Calculated properties

crystal; space group; method; calculated energy gap [eV]
Rb4IrSbCl12; P4/mmm; HSE06; 0.00
Au2HfIn; P4/mmm; r²SCAN; 0.00
C10H10CrO5S; P-1; HSE06; 3.25
La2AuAs2O; C2/m; r²SCAN; 0.09
Lu2Co(SO4)2(TeO3)2; P-1; r²SCAN+U; 3.59
AgCrTeF2; P4/mmm; HSE06; 0.00
Ba3GeO5; R3m; HSE06; 4.25
BaCa3Rh; Pm-3m; r²SCAN; 0.00